{"compound": "CaMg3Se4", "space_group": "Cm, no. 8", "system": "at 3 GPa", "method": "evGW0@PBEsol", "calculated Eg [eV]": 3.28}
{"compound": "Sc5Al2N7", "space_group": "R-3m, no. 166", "system": "+1.5% biaxial strain in the (0001) plane", "method": "HISS", "calculated Eg [eV]": 1.88}
{"compound": "Mg2ScWO6", "space_group": "C2/m, no. 12", "method": "r²SCAN", "calculated Eg [eV]": 0.00}
{"compound": "AuAgCl6", "space_group": "R-3, no. 148", "system": "-1.5% biaxial strain in the (0001) plane, other dimensions held", "method": "HSE06", "calculated Eg [eV]": 1.53}